DFT results

BaBi (space group P-62m, hexagonal) by DFT-PBEsol → formation energy -0.89 eV/atom
Ba2CdH6 (space group Fm-3m, cubic) by optB88-vdW → formation energy -0.48 eV/atom
Mo3TeS8 (space group R-3m, rhombohedral) by r2SCAN+rVV10 → formation energy -0.47 eV/atom
BaSrBr2I2 (space group Imma, orthorhombic) by DFT-PBEsol → formation energy -2.16 eV/atom
Ti2Si (space group P63/mmc, hexagonal) by DFT-PBEsol → formation energy -0.70 eV/atom
Mg6AuGa (space group I4/mmm, tetragonal) by DFT-r2SCAN → formation energy -0.18 eV/atom
Nb3Zn (space group Pm-3m, cubic) by DFT-r2SCAN → formation energy 0.01 eV/atom
CaBe5P4 (space group P-3m1, trigonal) by DFT-r2SCAN → formation energy -0.49 eV/atom
aluminum monoxycarbide (Al2CO) (space group R-3m, rhombohedral) by DFT (LDA) → formation energy -1.47 eV/atom
RuNiCu4 (space group P4/mmm, tetragonal) by DFT (LDA) → formation energy 0.13 eV/atom
La2AlSi2 (space group Immm, orthorhombic) by PET-OMAD-S (machine-learned potential) → formation energy -0.67 eV/atom
TaAu (space group Cmme, orthorhombic) by DFT-r2SCAN → formation energy -0.11 eV/atom